Calculated properties

compound, space group, method, volume [A^3/atom]
NbVAl6, P4/mmm, r2SCAN meta-GGA, 15.1
cubic CaFrH3, Pm-3m, r2SCAN meta-GGA, 20.0
HfZr3N, Pm-3m, r2SCAN meta-GGA, 18.8
KTl2PuF6, C2/m, r2SCAN meta-GGA, 20.5